Computed values

Crystal, Symmetry, Case, Theory, Remark, Result, expt.
hexagonal Nb₂MoN₃, #187, -, PBE, doubtful: it includes the strain energy of another functional's geometry, ΔHf -0.8 eV atom⁻¹, -
ZrPtS₂Se₂, -, "two-dimensional crystal, +3% uniaxial strain along a shortest lattice vector", r2SCAN, -, "directionally averaged hole effective mass (harmonic mean) 0.624 m_0; elastic strain energy 8.305 meV/atom; in-plane uniaxial stress (+ tensile, − compressive) 2.384 N/m", -
tetragonal manganese(II) sulfide, #119, -, HSE06, -, calculated band gap 3.3 eV, -
cubic LaSnRuTiO₆, #216, -, AM05, -, density of states N(E) averaged over approximately EF ± 0.2 eV 0.400 states/eV per atom; spin polarization near EF -32.53 %; largest single-site spin moment (m_max) 0.505 μB, -
trigonal PbHfNSb, #156, -, PBE, -, density of states N(E) averaged over approximately EF ± 0.2 eV 0.423 states/eV per atom; ⟨vF⟩ 8.193 10⁵ m/s, -
trigonal Mn₄In₃Al₂O₁₄, #150, -, r2SCAN, -, net spin moment 0.7 μB/atom, -
orthorhombic HfVSiGe, #25, -, PBE, doubtful: it includes the strain energy of another functional's geometry, ΔHf -0.2 eV atom⁻¹, -
orthorhombic GeSiO₄, #65, on the lattice of SnSiO4, HSE03, -, calculated band gap 2.7 eV, -
hexagonal boron nitride, #194, -, PBE, -, ΔHf 0.6 eV atom⁻¹, "BN (hexagonal, P63/mmc): formation enthalpy = -254.4 kJ/mol (298 K)"
rock-salt AgCl, Fm-3m, -1% biaxial strain in the (001) plane, GW (G0W0@LDA), -, calculated band gap 2.3 eV, unstrained AgCl (Fm-3m): band gap = 3.33 eV
rhombohedral Ni₃Fe, #166, "+2% biaxial strain in the (0001) plane, other dimensions held", PBE, -, calculated band gap 0.0 eV, -
hexagonal NiPtAu₂, #187, -, r2SCAN, -, volume per atom 15 Å³ per atom, -
rhombohedral NaLiNb₂O₆, #146, -, LDA, -, calculated minimum direct band gap 2.965 eV, -
trigonal RuZrTiN₃, #156, on the lattice of HfZrTiN3, PW91, -, density of states N(E) averaged over approximately EF ± 0.2 eV 0.492 states/eV per atom, -
hexagonal mercury, #191, -, PBE, -, mass per unit volume 11.58 g/cc, "Hg (solid, R-3m): density = 14.193 g/cm³ (solid at melting point)"
L11 PtPd, -, -, r2SCAN, -, volume per atom 15 Å³ per atom, -